Calculated properties

C<sub>12</sub>H<sub>11</sub>N<sub>5</sub>O<sub>6</sub>S (P-1) by r2SCAN+rVV10 shifted to the HSE06 gap => photon energy at which the direct absorption coefficient reaches 1 μm⁻¹ 3.34 eV, computed onset energy in excess of the band gap E<sub>g</sub> 0.20 eV, photon energy at which the direct absorption coefficient reaches 10 μm⁻¹ 3.95 eV, absorption coefficient at 589 nm from direct transitions 0.00 per μm, maximum theoretical PV efficiency for a 0.5-micrometer-thick absorber (direct absorption only) 1.2 %
CaMg<sub>14</sub>FeO<sub>16</sub> (Pmmm) by r2SCAN+U => largest spin magnetic moment in an atom-centered sphere 3.37 Bohr magnetons
Ag<sub>3</sub>MnO<sub>4</sub> (C2/m) by r2SCAN+U => magnetization M 0.28 μB/atom
Ba<sub>2</sub>Au<sub>3</sub>Ga<sub>4</sub>Bi (P-4m2) by r2SCAN => spectral extent of optical hyperbolicity 0.00 eV, mean ε2 over 800–2500 nm (interband only, no Drude term) 46
Be<sub>2</sub>Te<sub>7</sub>Cl<sub>6</sub> (Pnnm) by r2SCAN + spin-orbit coupling => valence-band spin splitting Δ<sub>v</sub> 0.00 meV, spin-splitting parameter α of the valence band 0.00 eV Å, conduction band spin-splitting energy 0.00 meV, spin-splitting coefficient α<sub>CB</sub> 0.00 eV Å
ZrNbNi6 (P-6m2) by r2SCAN => real part of the dielectric function at 633 nm 13, imaginary relative permittivity (2nk) at 633 nm 43
Li<sub>2</sub>PbUSe<sub>4</sub> (P2/m) by HSE06 => computed E<sub>g</sub> 1.72 eV
ZrTi5Zn4 (P4/mmm) by r2SCAN => Im ε<sub>inter</sub> at ħω = 0.5 eV 58, Im ε<sub>inter</sub> at ħω = 0.75 eV 46, Im ε<sub>inter</sub> at ħω = 1 eV 35, Im ε<sub>inter</sub> at ħω = 1.25 eV 32, Im ε<sub>inter</sub> at ħω = 1.5 eV 28, Im ε<sub>inter</sub> at ħω = 2 eV 22
FeRuRh<sub>6</sub> (P4/mmm) by r2SCAN => Bader partial charge averaged over Fe sites 0.76 e, Bader partial charge averaged over Ru sites 0.24 e, Bader partial charge averaged over Rh sites -0.17 e
Gd<sub>3</sub>NCl<sub>6</sub> (P-1) by r2SCAN shifted to the HSE06 gap => long-wavelength refractive index 1.90, electronic part of the relative permittivity (ε<sub>el</sub>) 3.62, refractive index n (λ = 589 nm) 1.94, double refraction at long wavelengths 0.031, Δn(589 nm) 0.034, ν<sub>d</sub> 37
La<sub>3</sub>Co (Pnma) by r2SCAN => atomic volume 29.9 A^3/atom
PdPtCuAg (R3m) by r2SCAN => absolute value of eQV_zz/h at the copper nucleus 13.2 MHz, frequency of the uppermost Cu NQR line 6.60 MHz, electric field gradient V<sub>zz</sub> at Ag -3.80 ×10²¹ V/m², Ag-site field-gradient asymmetry parameter 0.00
YAuTe2 (Cm) by r2SCAN + spin-orbit coupling => valence-band split-off energy 0.49 eV, valence-band spin splitting Δ<sub>v</sub> 47 meV, spin-splitting parameter α of the valence band 0.30 eV Å, conduction band spin-splitting energy 4 meV
Cs<sub>2</sub>CeBr<sub>5</sub> (Pnma) by r2SCAN+U => heat of formation -2.20 eV/atom
AuCo2FeN (P4/mmm) by r2SCAN => number of electrons in occupied 2p states per N atom 4.4, E<sub>F</sub>-referenced center of mass of the occupied N 2p partial DOS -6.62 eV
EuCmZrVO6 (Cm) by HSE06 => computed min. direct gap 0.86 eV
IrSeBr (P3m1) by r2SCAN+rVV10 shifted to the HSE06 gap => n<sub>o</sub>(589 nm) 3.67, refractive index along the c axis at 589 nm 3.13
Ag<sub>5</sub>PTe<sub>6</sub> (C2/m) by r2SCAN+rVV10 => wavelength of the dip in R(λ) 720 nm, reflectance R(λ<sub>dip</sub>) 53 %
Hf<sub>2</sub>Nb<sub>4</sub>C<sub>3</sub>As<sub>3</sub> (C2/c) by r2SCAN => plasma energy 3.07 eV, RMS Fermi velocity 4.69 ×10⁵ m/s, resistivity–mean free path product (ρλ) 25.7 ×10⁻¹⁶ Ω m², lowest Drude plasma frequency 2.83 eV, ω<sub>p</sub>,max 3.20 eV, resistivity scaling figure of merit ρλ for the best axis 23.3 ×10⁻¹⁶ Ω m²
BaCoAs<sub>2</sub> (Fmm2) by r2SCAN => (ρλ)_max (worst transport axis) 277 ×10⁻¹⁶ Ω m²
C<sub>19</sub>H<sub>14</sub>F<sub>3</sub>N<sub>3</sub> (P-1) by r2SCAN+rVV10 shifted to the HSE06 gap => long-wavelength refractive index 1.89, electronic part of the relative permittivity (ε<sub>el</sub>) 3.59, refractive index n (λ = 589 nm) 2.02, double refraction at long wavelengths 0.670, Δn(589 nm) 0.884, photon energy at which the direct absorption coefficient reaches 1 μm⁻¹ 2.89 eV
Ti<sub>6</sub>CS<sub>2</sub> (C2/m) by r2SCAN => number of electrons in occupied 3d states per Ti atom 3.0, E<sub>F</sub>-referenced center of mass of the occupied Ti 3d partial DOS -1.87 eV, number of electrons in occupied 2p states per C atom 3.4, E<sub>F</sub>-referenced center of mass of the occupied C 2p partial DOS -3.62 eV, number of electrons in occupied 3p states per S atom 4.5, E<sub>F</sub>-referenced center of mass of the occupied S 3p partial DOS -6.19 eV
C<sub>14</sub>H<sub>9</sub>CuNO<sub>5</sub> (P2<sub>1</sub>) by r2SCAN+rVV10 => number of electrons in occupied 2p states per C atom 2.6, occupied C 2p band centre relative to the VBM -5.32 eV, number of electrons in occupied 2p states per O atom 4.7, occupied O 2p band centre relative to the VBM -3.74 eV
Li<sub>2</sub>AgIrF<sub>8</sub> (Cmmm) by r2SCAN => electron effective mass m* 3.80 mₑ
Pd<sub>3</sub>Pt<sub>4</sub>Cu (C2/m) by r2SCAN => Bader partial charge averaged over Pd sites 0.11 e, Bader partial charge averaged over Pt sites -0.19 e, Bader partial charge averaged over Cu sites 0.44 e
ZnGa12Al6 (R-3) by r2SCAN => (ρλ)_max (worst transport axis) 12.3 ×10⁻¹⁶ Ω m²
Ag<sub>3</sub>Al<sub>7</sub> (P-1) by r2SCAN => Bader partial charge averaged over Ag sites -0.79 e, Bader partial charge averaged over Al sites 0.34 e
KMnTiS<sub>3</sub> (P-1) by r2SCAN => average atomic basin volume of potassium from Bader analysis 20.9 Å3, average atomic basin volume of manganese from Bader analysis 11.9 Å3, average atomic basin volume of titanium from Bader analysis 10.1 Å3, average atomic basin volume of sulfur from Bader analysis 28.8 Å3
C<sub>10</sub>H<sub>8</sub>N<sub>2</sub>S<sub>2</sub> (P2<sub>1</sub>/c) by r2SCAN+rVV10 => average atomic basin volume of carbon from Bader analysis 9.6 Å3, average atomic basin volume of hydrogen from Bader analysis 6.4 Å3, average atomic basin volume of nitrogen from Bader analysis 15.8 Å3, average atomic basin volume of sulfur from Bader analysis 25.7 Å3
Y2BiSb (I41/amd) by HSE06 => computed E<sub>g</sub> 0.00 eV
Nd<sub>2</sub>AlVO<sub>6</sub> (P2<sub>1</sub>/c) by r2SCAN+U => electron effective mass m<sub>e</sub>* along the b direction 1.7 mₑ, electron mass parallel to the a-axis 4.0 mₑ
CaCuZn<sub>6</sub> (P4/mmm) by r2SCAN => plasma energy 6.88 eV, RMS Fermi velocity 8.91 ×10⁵ m/s, resistivity–mean free path product (ρλ) 9.76 ×10⁻¹⁶ Ω m², lowest Drude plasma frequency 5.97 eV, ω<sub>p</sub>,max 7.29 eV, resistivity scaling figure of merit ρλ for the best axis 8.60 ×10⁻¹⁶ Ω m²